Computed values

According to DFT-PBEsol, the (010) surface plane of orthorhombic RuIrCo$_{4}$ (Amm2) (film 6.5 angstroms in thickness) has a mean distance to the nearest neighbour of 2.400 Å, a distance between the film's outermost nuclei of 5.168 Å and a shortest distance between two atoms of 2.322 Å.

According to DFT (r2SCAN), the (100) surface plane of tetragonal ThPt$_{2}$B$_{2}$C (I4/mmm) (film 5.7 angstroms in thickness) has a mean distance to the nearest neighbour of 1.909 Å, a distance between the film's outermost nuclei of 3.966 Å and a shortest distance between two atoms of 1.475 Å.

According to DFT (r2SCAN), the (110) surface plane of L21 TiNi$_{2}$Sn (film 6.4 angstroms in thickness) has a mean distance to the nearest neighbour of 2.566 Å, a distance between the film's outermost nuclei of 4.641 Å and a shortest distance between two atoms of 2.505 Å.

At the DFT (r2SCAN) level, the (001) surface plane of monoclinic Zr$_{2}$RhAu$_{6}$ (C2/m) (film 6.2 angstroms in thickness) shows a mean distance to the nearest neighbour of 2.814 Å, a distance between the film's outermost nuclei of 4.481 Å and a shortest distance between two atoms of 2.697 Å.